formula & case & functional & remark & quadrupole coupling C_Q of ⁷¹Ga [MHz] & field-gradient asymmetry η \\
\hline
melt-quenched amorphous InGaZnO$_4$ (quench rate 3 K/ps) & Ga atom (bonded to 5 O; 3.41 Å from the defect) at an O vacancy holding one H (charge -1; as H on metal; the missing O was bonded to 1 In, 1 Ga and 1 Zn; nearest metals In at 1.7 Å, Ga at 1.8 Å, Zn at 2.1 Å, Zn at 2.8 Å and Ga at 3.1 Å) & r2SCAN meta-GGA & such values missed their lab check; a learned potential made the glass; metals trap two of the electrons, and in HSE06 such forms are almost never as stable as charge +1 & -18.5 & 0.35 \\